Q: What does r2SCAN+rVV10 with HSE06 band edges give for Mo_Zn in MgZnSe2 [P-4m2, #115] (ordered alloy) (remark: less sure for a partly filled d or f shell; the host's gap may be too narrow)?
A: The (+/2+) double donor level above the valence band is 1.04 eV, the (+/2+) double donor level below the conduction band is 1.90 eV, the (0/+) donor level above the valence band is 1.75 eV, the (0/+) donor level below the conduction band is 1.19 eV, the (−/0) acceptor level above the valence band is 2.63 eV and the (−/0) acceptor level below the conduction band is 0.32 eV.

Task: estimate the PBEsol ΔSCF on HSE06 geometries result for a Si atom (bonded to 4 Si at 2.36 to 2.39 Å; 5.6 Å from the defect's centre; 1.8 Å into the Si from the Si/SiO2 interface at the channel's upper face) at interstitial H (charge -1; 1.4 Å into the amorphous SiO2 from the Si/SiO2 interface at the channel's upper face) in a stack of HfO2/SiO2 on Si(001) (remark: atoms' shifts narrowly missed their lab check; one small model of the interface; the frozen core made Si's shifts 12% too large in test molecules).
Answer: change in the same atom's Si 2p binding energy on introducing the defect -0.22 eV, Si 2p initial-state shift referenced to the same atom without the defect -0.23 eV and core-hole screening contribution to the Si 2p shift with respect to the same atom in the absence of the defect 0.01 eV

Q: What does r2SCAN molecular dynamics give for one impact of a neutral 25 eV Ar atom on a-HfO2 (6.7 OH/nm²) (incident at 90° to the surface plane, undeflected path 1.81 Å from H and 1.95 Å from O, respectively 0.8 and 1.2 Å beneath the highest host atom, depth positive below that atom, target temperature 0 K) (remark: the total energy wasn't well conserved; one trajectory, not a mean; a learned potential made the glass)?
A: The kinetic energy of the projectile at t = 37.6 fs is 17.72 eV, the kinetic energy of the projectile at t = 45.9 fs is 11.22 eV, the kinetic energy of the projectile at t = 53.4 fs is 6.11 eV, the kinetic energy of the projectile at t = 77.4 fs is 9.99 eV, the kinetic energy of the projectile at t = 113.4 fs is 11.21 eV and the kinetic energy of the projectile at t = 140.4 fs is 10.75 eV.

Q: What does transition-state theory on rev-vdW-DF2//r2SCAN+rVV10 give for the reaction O-Si(NCO)3* + NH3 → O-Si(NCO)2(NH2)* + HNCO (co-reactant's ligand exchange; following O-H* + Si(NCO)4 → O-Si(NCO)3* + HNCO; the grafted Si is bonded to one O of the surface) on (101)-oriented alpha-cristobalite SiO2 with a silanol number of 4.9 OH/nm2 (all single silanols) (computational cell spanning 1.63 nm^2) (remark: r2SCAN+rVV10 missed its lab check on barriers; other bonds change too; the reference surface relaxed to a lower form)?
A: The base-10 log of the elementary-step rate constant, in s⁻¹, from the adsorbed initial state at 300 °C is 4.7 and the base-10 log of the elementary-step rate constant, in s⁻¹, from the adsorbed initial state at 400 °C is 6.0.

Q: What does a mean-field microkinetic model on r2SCAN+rVV10//rev-vdW-DF2 (worse than guessing on published processes) give for atomic layer deposition (thermal) of cobalt on Co(0001) from Co(tmeda)Cl2 and then CH3OH (doses: 10 Pa for 2 s then 100 Pa for 10 s, with 5 s purges, tmeda: tetramethylethylenediamine) (remark: this model missed its lab check; the model has no sink for the precursor's carbon, so any that stays limits growth; no growth of Co; that may be false, as this functional puts deposition too far uphill)?
A: The net Co atom uptake per ALD cycle at 300 °C is 0.00 atoms/nm² and the net Co atom uptake per ALD cycle at 400 °C is 0.00 atoms/nm².

Task: estimate the ωB97M-V/C-PCM//B3LYP-D4 result for Ge-Si bond oxidation in an aqueous medium with H2O2 as the oxidizing agent (SiGe represented by a Ge(OH)F2-SiH3 cluster) (pathway other than the lowest located, oxidation via two or more elementary steps, 3 additional waters treated explicitly, 1 molar etchant) (remark: this method missed its lab check; rough, as a constrained structure stands in for a saddle; probably too high, as this functional overestimates saddles with a long O-O bond; ωB97M-V's barriers for Ge and SiGe are far above those from measured etch rates).
Answer: Gibbs free energy barrier at 25 °C (largest rise from the reactants or any preceding minimum) 84.4 kJ/mol

Q: What does DFT (r2SCAN) give for tetragonal (P42/nmc) Hf0.5Zr0.5O2 with Ba on 6.25% of the cation sites and compensating vacancies on 3.12% of the O sites (clamped to the polar phase's (111) plane at 0% biaxial strain, in its own lowest orientation, one quasi-random Hf15Zr15Ba2O62 cell) (remark: not checked against measurements; the tetragonal cell is distorted, and is tetragonal only on average)?
A: The ⟨ε∞⟩ is 4.80.

Task: estimate the r2SCAN+rVV10 result for the band of the symmetric C-H stretch of CH2 bonded to C and Zn (one mode per cell) at the reacting site after the step ZnEt2 → ZnEt* + Et* on bare Mo(110) (1.1 nm² cell) (remark: the product may have lower forms).
Answer: mean length of the bonds involved in the stretch 1.097 angstrom and Cartesian interatomic force constant along the bond 29.0 eV/Å²

Q: What does r2SCAN ΔSCF on r2SCAN+rVV10 geometries give for an F atom (bonded to C, and to Si of the surface) of intact adsorbed CF4 on adsorbate-free β-Si3N4(0001) (surface concentration Γ = 0.67 nm⁻²) (remark: its lab check passed, but had no case like this; the surface is metastable, as it has a lower form; at best metastable, as a reacted form is lower)?
A: The F 1s BE (vs. E_vac of the adsorbate-free surface, one-point calibration to experiment) is 695.10 eV.

Q: What does rev-vdW-DF2 give for the reaction Sc(MeCp)3* → Sc(MeCp)2* + (MeCp)* on Al/Sc-terminated Al3Sc(111) precovered with 3.4 C2H5 per nm² (periodic surface cell of 2.03 square nanometres) (remark: this method missed its lab check on clean surfaces' barriers; the surface itself rearranges; the layer rearranges into a higher form than its reference, and a lower one may exist; the barrier may be too high, as the path starts above the reactants' lowest state; only an estimate, as no saddle converged)?
A: The transition-state energy relative to the adsorbed reactant is 1.34 eV.

Task: estimate the PBE0-D3(BJ)/SMD//B3LYP-D4 result for the aqueous cleavage of the Si-H bond of Si(GeH3)3-H (a cluster model of SiGe) by HF with H3O⁺ (3 further explicit waters, etchant at 1 mol/L, its parts already together, direct path with no adduct) (remark: this method missed its lab check).
Answer: G(reactant complex) − G(separated reactants) at 25 °C 27.0 kJ/mol, relative Gibbs free energy of the TS for Si–F formation, Si–H cleavage and 3 H transfers at 25 °C (separated reactants = 0) 108.6 kJ/mol and ΔG of the product complex vs. separated reactants (25 °C) -20.0 kJ/mol

Q: What does harmonic transition-state theory on r2SCAN+rVV10//rev-vdW-DF2 give for the reaction Al(Me-amd)Cl2* → AlCl2* + Me-amd* on Al/Cu-terminated θ-CuAl2(101) (Me-amd: N,N'-dimethylacetamidinate) (remark: the same calculation in rev-vdW-DF2 missed its lab check on barriers)?
A: The log10 of the forward rate constant in s⁻¹ at 200 °C is 6.8, the log10 of the forward rate constant in s⁻¹ at 300 °C is 8.0, the log10 of the forward rate constant in s⁻¹ at 400 °C is 8.9 and the reactive sticking coefficient at 300 °C (log10) is 0.0.

Task: estimate the r2SCAN ΔSCF on HSE06 geometries result for an In atom (bonded to 5 O at 2.00 to 2.23 Å; 2.8 Å from the defect's centre; 1.6 Å into the amorphous InGa3Zn2O8 from the interface) at an O vacancy with added 2 H (charge +4; 0.4 Å into the amorphous Al2O3 from the interface) in a stack of non-crystalline Al2O3 layer over a non-crystalline InGa3Zn2O8 underlayer (remark: atoms' shifts narrowly missed their lab check; one small model of the interface; includes a wider rearrangement of the stack; an unsure alignment; the passivant doesn't stay bonded at the defect).
Answer: In 3d binding energy shift relative to the average inside the defect-free amorphous InGa3Zn2O8 1.06 eV

Task: estimate the DFT (r2SCAN) result for Mn substituting for Ta at the (0001) stacking fault in tantalum disilicide [P6222, #180] (1/6[2-1-10] translation across the fault plane).
Answer: manganese Bader net charge at the nearest site to the fault plane 0.46 e, nearest-neighbor distance of Mn on the site nearest the fault plane 2.569 angstrom, net atomic charge of Mn from Bader analysis, far from the fault 0.47 e, Mn nearest-neighbour distance far from the fault plane 2.549 angstrom and relaxation volume at a bulk-like site far from the fault plane -4.7 Å³

Task: estimate the r2SCAN ΔSCF on r2SCAN+rVV10 geometries result for a W atom (in Cl4W; bonded to 4 Cl, and to 3 Rh of the surface) of the adsorbed product of the step WCl5 → WCl4* + Cl* on clean (111) surface of rhodium (surface concentration Γ = 1.01 nm⁻²) (remark: not checked against measurements; the product may have lower forms; less sure for a transition metal in a compound).
Answer: work-function-corrected W 4f7/2 binding energy shift vs. W with 6 bonded F neighbours in WF6 vapour (Φ of the adsorbate-free surface added) -8.23 eV, initial-state W 4f7/2 binding energy shift (vs. W bound to 6 F in gaseous WF6, work function of the adsorbate-free surface added) -3.62 eV and final-state (FS) term of the W 4f7/2 CLS (ref. W bound to 6 F in WF6 gas, adsorbate-free surface WF added) -4.61 eV

Q: What does DFT (LDA) give for Mg-Si co-doped wurtzite AlN with 16.7% Mg and 16.7% Si on the cation sites ((0001) film, -1% biaxial strain, Al32Mg8Si8N48 SQS cell, homogeneous polarization switching via the h-BN-like structure) (remark: the same calculation in r2SCAN+rVV10 missed its lab check; real films switch at far lower fields)?
A: The intrinsic coercive field from the maximum slope of the switching path, forward is 41.4 MV/cm and the backward-switching intrinsic Ec, from the steepest gradient of the energy–polarization path is 41.6 MV/cm.

Task: estimate the LAK on r2SCAN+rVV10 geometries result for Cl-doped γ-InSe (space group R3m), 3.12% Cl on the Se sublattice, 5.3×10²⁰ cm⁻³ (bulk layered compound, periodically repeated neutral dopant, 3-fold In-coordinated site in the top half of its layer along z, undoped r2SCAN+rVV10 lattice parameters, scalar-relativistic) (remark: the same calculation in HSE06 missed its lab check).
Answer: band-filling shift of the absorption edge for as many electrons in the rigid bands of the dopant-free host 0.749 eV, optical effective mass of the undoped host in the rigid-band approximation at the same electron concentration 0.353 m_0 and ħω_p (unscreened, undoped host in the RBA, equal electron density) 1.44 eV

Task: estimate the HISS result for C_Si associated with H near the interface of SiO2 on 4H-SiC(11-20) (interface 1, depth 0.9 Å on the 4H-SiC side) (remark: one site in one model; not checked against measurements).
Answer: binding energy Eb referenced to an isolated H atom, positive for a bound state, with the defect charge unchanged at +1 4.47 eV, binding energy Eb referenced to an isolated H atom, positive for a bound state, with the defect charge unchanged at -1 3.80 eV, binding energy relative to an isolated H atom (positive if bound) with the Fermi level at the 4H-SiC valence band maximum 4.47 eV, binding energy relative to an isolated H atom with the Fermi level at midgap of 4H-SiC (positive = bound) 2.71 eV and binding energy with respect to free atomic hydrogen for a Fermi level at the 4H-SiC conduction-band edge (positive means favourable) 3.80 eV

Q: What does LAK on r2SCAN geometries give for an In atom (bonded to 5 O; 2.59 Å from the defect) at interstitial H (charge -1; as a hydroxyl; nearest metals Zn at 2.3 Å, Zn at 2.3 Å, Zn at 2.5 Å, Zn at 2.5 Å and In at 2.6 Å) in a-In-Zn-O (cation ratio In:Zn = 1:5) (remark: such values missed their lab check, which had only other elements; a learned potential made the glass; it may ionize in a larger cell; metals trap two of the electrons, and in HSE06 such forms are almost never as stable as charge +1)?
A: The ¹¹⁵In quadrupole coupling C_Q (eQV_zz/h) is -278 MHz.

Task: estimate the r2SCAN with half a core hole result for a hydroxyl's O at interstitial H (charge +1) in amorphous In2O3 (remark: such values missed their lab check; a learned potential made the glass; some sites aren't minima in HSE06; some sites include a lasting rearrangement of the glass).
Answer: 29-site average of the O K-edge NEXAFS centroid shift with respect to the same atom in the defect-free cell 1.56 eV, change in centroid energy of an atom's O K-edge absorption on introducing the defect, lowest of 29 sites 1.15 eV, shift in the centre of gravity of the O K-edge absorption with respect to the same atom in the absence of the defect, maximum across 29 sites 2.20 eV, spread (1 s.d.) of the shift in the centre of gravity of the O K-edge absorption among 29 sites 0.23 eV, site-matched ΔEc of the O K edge relative to the pristine host, averaged over 6 sites bonded to 2 In 1.66 eV and site-matched ΔEc of the O K edge relative to the pristine host, averaged over 22 sites bonded to 3 In 1.53 eV

Task: estimate the DFT (r2SCAN) result for the Sr_Zr–V_O complex in monoclinic zirconia (ground-state structure at each charge state q) (remark: not checked against measurements).
Answer: Ω_rel for q = -1 with EF at the valence-band maximum 8.2 Å³ and relaxation volume in charge state -1 with the Fermi level at the conduction band minimum 8.1 Å³

Q: What does DFT (r2SCAN) give for Os_Si in 4H-silicon carbide (4H polytype, charge 0, on the Si site with 4 C at 1.89 to 1.90 Å, atom: Si with 4 C at 1.86 to 1.89 Å, 3.1 Å from the defect)?
A: The QTAIM atomic charge of Si in the ground state is 2.74 e and the Δq_Bader(Si) relative to the pristine bulk is 0.00 e.

Task: estimate the HISS result for oxygen vacancy with incorporated sulfur near the interface between amorphous SiO2 and the amorphous InGaZnO4 beneath it (0.3 Å deep in a-SiO2, measured from interface 1) (remark: one site in one model; shallow levels aren't counted; the passivant doesn't stay bonded at the defect; includes a wider rearrangement of the stack; a more oxidized form may be more stable; a charge that is stable in HSE06 wasn't tried in r2SCAN; its depth differs with its charge).
Answer: thermodynamically stable charge state with EF at the valence band maximum of amorphous InGaZnO4 6 e and thermodynamically stable charge state for EF at the a-InGaZnO4 CBM 0.00 e

Task: estimate the HSE06-D3(BJ)//r2SCAN+rVV10 with a ωB97M-V cluster correction result for the etch step Cl(g) → Cl (on the site's own Ge), with none of the surface's bonds parted, though Ge-Ge is stretched to 3.0 Å (the first reaction of Cl• near the Ge-Si dimer bond of (*Ge)2(*SiCl)GeCl) on Si0.5Ge0.5(100)-(2×1), with one Cl on each dimer atom (Ge site with starting neighbours Cl 2.16 Å, Ge 2.44 Å, Ge 2.45 Å, Si 2.47 Å, cell area 1.22 nm²) (remark: not checked against measurements; one random arrangement of the alloy; without the halogen atom's spin-orbit coupling).
Answer: energy of adsorption before the reaction step (negative if bound) -0.10 eV

Task: estimate the HSE06-D3(BJ)//r2SCAN+rVV10 result for the reaction SnH4(g) → SnH3* + H* (dissociative adsorption) at two top atoms that face each other across a trough (bare Si and bare Si) on otherwise H-passivated Si(110) surface (1.25 nm² simulation cell) (remark: not checked against measurements).
Answer: energy of adsorption before reaction, with negative values for bound states -0.37 eV and overall reaction energy, from the separated reactants to the product -2.88 eV

Task: estimate the PBEsol on r2SCAN geometries result for Ti_i in zirconium carbide [Fm-3m, #225] (remark: not checked against measurements).
Answer: E_sol(Ti) vs. bulk Ti 6.25 eV

Task: estimate the optB86b-vdW on r2SCAN geometries result for Au_Al in Ni2Al3 [P-3m1, #164] (lowest of the nonequivalent sites, elemental-reference or zero-vacancy-energy bounds for the rich limits, equilibrium with other compounds disregarded) (remark: not checked against measurements).
Answer: dissolution energy of Au from bulk Au (Ni-rich) -0.01 eV and dissolution energy of Au from bulk Au (Al-rich) 1.02 eV

Q: What does r2SCAN ΔSCF give for the In_Ga–H_i complex in gallium nitride (charge -1, atom: In with 1 H at 1.93 Å and 4 N at 2.14 to 2.15 Å, part of the defect) (remark: such values missed their lab check, which had only other elements)?
A: The In 3d XPS chemical shift vs. In on the Ga site (q = 0) is -0.79 eV, the In 3d initial-state CLS vs. In_Ga (q = 0) is -0.75 eV and the final-state contribution to the In 3d core-level shift relative to In on the Ga site in charge state 0 is -0.04 eV.

Q: What does DFT (r2SCAN) give for a Ga atom (bonded to 4 O at 1.83 to 1.87 Å) in a-In-Ga-O (cation ratio In:Ga = 1:1) (defect-free quenched configuration #5) (remark: such values missed their lab check; a learned potential made the glass; the sign means little, as η is near 1)?
A: The nuclear quadrupole coupling constant C_Q of ⁷¹Ga is -9.2 MHz and the quadrupolar asymmetry is 0.91.

Q: What does optB88-vdW//rev-vdW-DF2 give for CH3CCH3* → CH3CCH2* + H* on the Mo/Si-terminated (110) surface of tetragonal MoSi2 (remark: the same calculation in rev-vdW-DF2 missed its lab check)?
A: The transition-state energy relative to the adsorbed reactant is 0.68 eV.

Task: estimate the optB88-vdW//rev-vdW-DF2 result for RhCl3 adsorbed on Si-terminated MnP-type RhSi(011) (axes b < a < c) precovered with 15.2 H per nm² (periodic surface cell of 1.58 square nanometres) (remark: the same calculation in rev-vdW-DF2 missed its lab check on clean surfaces; an adsorbed state may be short-lived).
Answer: E_ads (negative if bound) -3.53 eV

Task: estimate the RPBE//r2SCAN+rVV10 result for the reaction O-H* + (O)2AlMe* → (O)3Al* + CH4 (later ligand exchange; following O-H* + AlMe3 → O-AlMe2* + CH4 and then O-H* + O-AlMe2* → (O)2AlMe* + CH4; the grafted Al is bonded to two O and one OH of the surface) on α-Al2O3(0001), hydroxylated, 15.3 bridging OH groups/nm² (1.37 nm² simulation cell) (remark: not checked against measurements).
Answer: energy change of reaction, final state = separated products -0.16 eV, reaction energy to the separated products at the best site found -0.34 eV, ΔEr to the adsorbed product state, prior to desorption -0.05 eV and desorption energy of the gaseous product -0.11 eV